First-principles data

Within HSE06 hybrid DFT, W on Hf's site next to a vacancy of O in monoclinic HfO2 (space group P21/c) (charge +2, spin 1, on the O site with 3 Hf at a mean 2.08 Å, about C1 symmetry, nucleus: O with 1 W at 2.02 Å and 3 Hf at 2.19 to 2.32 Å, 2.02 Å from the atom with the most spin) is found to have an atomic p spin population ρ_p (PAW sphere) of 0.025 electrons.